Computed values

With r2SCAN+rVV10, we obtain for cubic bismuth iridium sulfide BiIrS (P2_13, cubic) a shear modulus of 84 GPa and a Young's modulus of 211 GPa.
Calculations on MnPdTeO6 (P-31c) with r2SCAN+U yield a shear modulus of 63 GPa and a Young's modulus of 163 GPa.